Calculated properties

| Compound | Symmetry | Case | Method | Remark | Result |
|---|---|---|---|---|---|
| Si1 Ti1 | Pnma, #62 | vacancy-assisted iridium migration, replacing titanium, paired with a titanium vacancy, with b < c < a | optB86b-vdW on r2SCAN geometries | not checked against measurements | solute–vacancy binding enthalpy at 0 K (positive when the pair is bound) 0.54 eV |
| Mg1 O1 | - | boron on the magnesium site next to boron on the magnesium site, charge -1, C2v symmetry, atom: one of the defect's two B, with 2 O, 1 B and 1 Mg as neighbours | DFT (r2SCAN) | - | largest eigenvalue of the on-site force-constant matrix (all other atoms held fixed) 51.5 eV/Å²; on-site IFC (intermediate axis, other atoms fixed) 23.0 eV/Å²; on-site IFC (softest axis, other atoms fixed) 10.7 eV/Å² |
| clean Nb(110) single-crystal surface | - | ordered monolayer of the carboxylic acid C7H6O2 (R-COOH → RCOO* + ½ H2, R = phenyl), 4.34 × 10¹⁴ molecules/cm², 2 per cell | BEEF-vdW on rev-vdW-DF2 geometries | this kind of calculation missed its lab check; such changes were mostly too negative; a carboxylate has bent over, and binds through its carbon too | coating-induced work function change -1.03 eV |
| cubic Y2O3 | Ia-3, #206 | bismuth on the yttrium site, yttrium site having 6 oxygen neighbours, mean distance 2.28 Å, excess of spin-up over spin-down worth 1 μB at charge -1 and 0 μB at charge -2, charge -1 relaxed to a metastable form | HISS | one charge is never the lowest (negative U); such values missed their lab check | vertical photoluminescence energy for electron capture at charge -1 0.13 eV; vertical photoionization energy for electron emission from charge state -2 2.57 eV |
| SiO2(101) (α-cristobalite, 4.9 single silanols/nm²) | - | gain peak (mostly the S-H stretch of weakly hydrogen-bonded SH bonded to Mo) in the infrared difference spectrum (after less before, reacting groups only, field normal to the surface, 20 cm-1 line width) of the step O-MoOCl3* + H2S → O-MoOCl2(SH)* + HCl (earlier: MoOCl4 binds at O-H and loses Cl as HCl), 1.6 nm² surface cell | r2SCAN+rVV10 | not checked against measurements; the product may have lower forms | ΔIIR gained per cell (equal-height single line) 7.4 km/mol |
| a-InGaO (In:Ga = 1:1) | - | In atom (bonded to 5 O at 2.03 to 2.49 Å), melt-quench model no. 7, without defects | HSE06 on r2SCAN geometries | such values missed their lab check, which had only other elements; a learned potential made the glass | C_Q (e²qQ/h) of ¹¹⁵In 269 MHz |
| potassium-doped tetragonal HfO2 (space group P42/nmc) with K on 6.25% of its cation sites and compensating vacancies on 4.69% of its O sites | - | fully relaxed, single Hf30K2O61 SQS | hybrid DFT (HSE06) | not checked against measurements; the tetragonal cell is distorted, and is tetragonal only on average | min(apc, bpc, cpc) 5.110 Å; intermediate axis length of the pseudocubic unit cell 5.113 Å; longest pseudocubic lattice parameter 5.155 Å |
| a-InGaZnO (In:Ga:Zn = 1:4:1) | - | O atom (bonded to 3 Ga; 3.20 Å from the defect) at interstitial H (charge +1; as a hydroxyl; nearest metals Zn at 2.4 Å, Ga at 2.6 Å, In at 2.7 Å, Ga at 2.9 Å and Ga at 3.3 Å) | LAK on r2SCAN geometries | such values missed their lab check; a learned potential made the glass | oxygen-17 quadrupolar coupling C_Q 3.90 MHz |
| Ge-doped layered hexagonal ZnO with charge-compensating cation vacancies (Ge on 4.17%, vacancies on 4.17% of cation sites), layers held flat | - | fully relaxed, single Zn44Ge2O48 SQS | DFT (PBEsol) | not checked against measurements | lattice parameter a 3.408 Å; c lattice parameter 4.471 Å |
| gaseous SiCl2(SH) | - | name: dichloro(sulfanyl)silicon | G0W0@ωB97X-D3(BJ)//ωB97X-D3(BJ) | not checked against measurements | ionization energy of occupied level 7, counted from the highest, degenerate levels grouped 13.4 eV; ionization energy of occupied level 8, counted from the highest, degenerate levels grouped 13.7 eV; ionization energy of occupied level 9, counted from the highest, degenerate levels grouped 14.3 eV; ionization energy of occupied level 10, counted from the highest, degenerate levels grouped 15.1 eV; ionization energy of occupied level 11, counted from the highest, degenerate levels grouped 17.1 eV; ionization energy of occupied level 12, counted from the highest, degenerate levels grouped 17.5 eV |
| a-InGaO (In:Ga = 1:2) | - | Ga atom (neighbours O at 1.82, 1.86 and 1.86 Å; H at 1.61 Å; nearest metal Ga at 3.02 Å; 1.61 Å from the defect) at an O vacancy holding one H (charge -1; as H on metal; the missing O was bonded to 3 Ga; nearest metals Ga at 1.9 Å, Ga at 2.1 Å, Ga at 2.4 Å, Ga at 2.7 Å and Ga at 3.4 Å) | LAK ΔSCF on r2SCAN geometries | not checked against measurements; a learned potential made the glass; it may ionize in a larger cell; metals trap two of the electrons, and in HSE06 such forms are almost never as stable as charge +1; without the cell's charged background, about 0.2 eV higher per unit of positive charge | Ga 2p core-level shift (CLS) from the mean Ga binding energy in the pristine film -0.06 eV |
| F-modified Si(100) (13.5 F nm⁻² added to the bare p(2×2) buckled-dimer reconstruction) | - | one impact of a neutral 50 eV Ar atom, normally incident, aim offset 0.1 Å from the highest Si atom, line passing F (0.8 Å above the top) at 1.30 Å and F (0.6 Å above the top) at 1.50 Å, slab 0 K, depth origin at the host's highest atom, increasing downward, negative above | r2SCAN molecular dynamics | the slab is thin for this impact; one trajectory, not a mean | projectile depth at 44.6 fs -1.22 Å; projectile depth at 66.6 fs -1.71 Å; projectile depth at 87.7 fs -2.30 Å; projectile depth at 108.7 fs -2.91 Å |
| free-standing Hf0.5Zr0.5O2 slab (parent phase: monoclinic P21/c, orientation: (-111), cation layers: 6) | - | Hf/Zr alternating plane by plane, clean surfaces, 2 substitutional Ga at Hf sites with 1 O vacancy in a 44 Å² lateral cell, dopants in the surface cation layer | r2SCAN+rVV10 | not checked against measurements; the k-mesh can miss a band edge | ionisation energy at the face closer to the dopants 6.99 eV; ionization potential on the side away from the dopants 6.84 eV; surface electron affinity on the side of the slab closer to the dopants 3.09 eV; EEA at the face opposite the dopant side 2.93 eV; theoretical energy band gap (counting any surface states) 3.90 eV |
| monoclinic ZrO2 | P21/c, #14 | calcium on the zirconium site next to nitrogen on the oxygen site, charge +3, at a 3-fold site of O, C1 symmetry, local vibrational mode: the highest of 3, mainly a stretch of O-N | HSE06 at r2SCAN's lattice | its lab check passed, but had no case like this; the structure may be metastable in r2SCAN | harmonic frequency 1504 1/cm |
| gas-phase oxidative addition Rh(MeCp) + Cl2 → Rh(MeCp)Cl2 | - | - | ωB97X-D3(BJ) | - | product-state d_Cl–Cl of the scissile bond after cleavage 3.28 Å; MBO of the cleaved Cl–Cl bond in the product 0.02; distance between the newly bonded Rh and Cl atoms in the product 2.26 Å; Mayer bond order (MBO) of the newly formed Rh–Cl bond in the product 0.87; Hirshfeld charge on Rh in the product 0.39 e |
| monoclinic HfO2 | P21/c, #14 | calcium on the hafnium site next to sulfur on the oxygen site, charge state -2, at the O site coordinated by 3 Hf at 2.04–2.14 Å | DFT (r2SCAN) | - | average Bader charge of 2 O atoms 2.3 Å from the defect center (lower-valued of 2 types at that distance) -1.34 e; Bader charge on a single O atom at 2.3 Å from the defect centre, the higher of 2 distinct values there -1.29 e; Bader atomic charge at a single Hf site (distance to defect centre: 2.7 Å) 2.54 e; Bader atomic charge at a single O site (distance to defect centre: 2.7 Å) -1.29 e; Bader atomic charge at a single Hf site (distance to defect centre: 2.8 Å) 2.52 e; Bader atomic charge at a single O site (distance to defect centre: 3.0 Å) -1.29 e |
| the reaction Ni(CH2CHCH2)(Cp)* → Ni(CH2CHCH2)* + (Cp)* on Si-terminated NiSi2(111) precovered with 15.6 Ni per nm² | - | 1.15 nm² cell | harmonic transition-state theory on RPBE//rev-vdW-DF2 | close to its periodic image, so may depend on the cell's size; may be too fast, as any rise to the separated fragments isn't counted | log10 of the forward rate constant in s⁻¹ at 200 °C 13.0; log10 of the forward rate constant in s⁻¹ at 300 °C 13.1; log10 of the forward rate constant in s⁻¹ at 400 °C 13.1; log10 γ at 300 °C, γ = reaction probability per gas-surface collision -1.9 |
| single W adatom at an A step (with a square microfacet) of Rh(111) | - | - | transition-state theory on r2SCAN+rVV10 with PBEsol's prefactor | this method missed its lab check on barriers; the adatom is metastable, as it's lower once it enters or rearranges the surface; the slab's magnetism may be an artefact | Γ_hop per path for step descent at 25 °C 1.6e-10 s⁻¹; Γ_hop per path for step descent at 100 °C 4.7e-06 s⁻¹; Γ_hop per path for step descent at 250 °C 0.59 s⁻¹; Γ_hop per path for step descent at 400 °C 400 s⁻¹ |
| Al1 F3 | - | primary F recoil, α-AlF3 structure, struck atom bonded to 2 Al, 176-atom cell, T = 0 K, recoil about 3° off [0001] and 54° off the nearest bond vector, passing 0.8 Å from the F atom 4.1 Å ahead, one 15.7 eV recoil run | HSE06 on r2SCAN geometries | not checked against measurements | total formation energy of the relaxed residual defects 5.47 eV |
| clean GaN(10-10) | - | ordered monolayer of the thiol C10H5F17S (R-SH → RS* + H*, R = 1H,1H,2H,2H-perfluorodecyl, H* on a surface anion), 3.04 × 10¹⁴ molecules/cm², 1 per cell | rev-vdW-DF2 | - | number of tail bonds in the gauche conformation 0 per cell; mean number of adsorbate–substrate bonds 2 per molecule; bond length ⟨r(S_mol–Ga_surf)⟩ 2.50 Å |
| a-InGaZnO (In:Ga:Zn = 5:1:6) | - | Ga atom (bonded to 4 O; 3.90 Å from the defect) at an O vacancy holding one H (charge +1; as H on metal; the missing O was bonded to 2 In and 2 Zn; nearest metals Zn at 2.0 Å, In at 2.1 Å, In at 2.1 Å, Ga at 3.7 Å and Ga at 3.7 Å) | DFT (r2SCAN) | such values missed their lab check; a learned potential made the glass; includes a lasting rearrangement of the glass | ⁷¹Ga quadrupole coupling constant (C_Q) -14.1 MHz; ηQ 0.70 |
| reaction Si2Cl6* → 2 SiCl3* on Si-terminated NbSi2(10-12) precovered with 3.9 Si per nm² | - | supercell area of 1.53 nm² | optB88-vdW//rev-vdW-DF2 | the same calculation in rev-vdW-DF2 missed its lab check on clean surfaces' barriers; the search may have missed a lower arrangement of the layer; the clean surface's value is doubtful; DFT didn't follow the whole path; it binds differently on the clean surface | ΔETS relative to the clean surface (gas-phase reference for both) -0.02 eV |
| short-circuited TiN(111)/Pca2_1-ZrO2(001)/TiN(111) heterostructure with each electrode terminated by its Ti plane | - | 8 cation planes thick, rock-salt TiN strained to fit the film, abrupt single-domain model, polarization counted from cubic fluorite, with 1/2 N added for each outermost cation at its top interface, at the top electrode | r2SCAN+rVV10 | this method missed its lab check; a band edge is near the Fermi level in r2SCAN+rVV10, so carriers may spill into the film; electrons in the film probably pin an interface's barrier; includes any change in the interface's bonding | ferroelectric modulation of the electron barrier height (polarisation away from minus towards the electrode) 0.41 eV |
| the aqueous cleavage of the Sn-O bond of Sn(OH)3-OSn(OH)3 (a cluster model of SnO2) by HF | - | 6 further explicit waters, etchant at 1 mol/L, a path on which the metal first binds the new group | LC-ωPBE-D3(BJ)/SMD//B3LYP-D4 | this method missed its lab check; the vibrations don't confirm a saddle; includes the metal's uptake of water; the metal may hold too few waters; forms with a further bridge, which can be much lower, were left out | Gibbs free energy change from the isolated reactants to transition state 3 (tin–oxygen bond scission) at 25 °C -83.6 kJ/mol |